Co1 S7 Sc1 Y3 (P63, #173) / SevenNet-0 (machine-learned potential) / cell volume per atom: 21.2 Å^3/atom
Ba1 Cd2 Ge2 Li2 (R-3m, #166), +2% uniaxial strain along [1-100] / PBEsol / cell volume per atom: 22.3 Å^3/atom
Co1 In4 (Im-3m, #229) / PET-OMat-S (machine-learned potential) / bulk modulus K: 60 GPa
XeF4 (I4/m), at 8 GPa / PBEsol+D3(BJ) / min. optical phonon freq. at Γ (imag. as negative): 187.6 1/cm
Nb5 Ta2 (C2/m, #12) / LAK / near-Fermi-level density of states (DOS, window half-width ≈ 0.2 eV): 1.302 states/eV per atom
Co1 Mg1 Mn2 (F-43m, #216) / MACE-MPA-0 (machine-learned potential) (remark: not the ground state; without LO-TO splitting) / highest-frequency Γ mode without LO–TO splitting: 312 1/cm
C1 Cr1 Hf1 N1 (Imma, #74) / HSE12s / net spin moment: 0.71 μB/atom
Au2 Cd1 Ge1 Se2 Te2 (Fmm2, #42) / OFR2 / near-Fermi-level density of states (DOS, window half-width ≈ 0.2 eV): 0.105 states/eV per atom
Mg2 N1 (R-3m, #166) / r2SCAN+D3(BJ) / density: 2.305 g/cm³ / ⟨d_NN⟩: 2.107 Å / lattice parameter a: 3.176 Å / c-axis length: 15.50 Å / Mg-site bond length averaged over the 3 nearest neighbours: 2.107 Å
C10H12N2 (Cc, #9), at 0.5 GPa / rVV10 (remark: without LO-TO splitting) / highest-frequency Γ mode without LO–TO splitting: 3109 1/cm
NbTi2S2Se4 (P3m1) / SOGGA (remark: doubtful: it includes the strain energy of another functional's geometry) / ΔH_f: -1.02 eV per atom
S2 Se4 Ti1 W2 (P3m1, #156) / rev-vdW-DF2 / cell volume per atom: 20.5 Å^3/atom